{"compound": "TlInF2", "space_group": "Imma", "method": "r²SCAN+rVV10+SOC", "volume [Å³/atom]": 19.5}
{"compound": "Hg₄SSe₂Te", "space_group": "R3m", "method": "r²SCAN+SOC", "volume [Å³/atom]": 29.7}
{"compound": "GaInSe₂", "space_group": "Cm", "method": "r²SCAN+rVV10", "volume [Å³/atom]": 25.4}
{"compound": "RuPt", "space_group": "Pmma", "method": "HSEsol", "volume [Å³/atom]": 13.9}
{"compound": "NbSc₂Si₂", "space_group": "P4/mbm", "method": "MS-PBEl", "volume [Å³/atom]": 18.2}
{"compound": "Ga₂In₂AsSb₃", "space_group": "Pmm2", "method": "r2SCAN", "volume [Å³/atom]": 30.3}
{"compound": "Zn₂Ca₂SiAs", "space_group": "P-6m2", "method": "SG4", "volume [Å³/atom]": 20.8}
{"compound": "Mg₂Ca₄Sb₃As", "space_group": "Cm", "method": "r2SCAN", "volume [Å³/atom]": 29.2}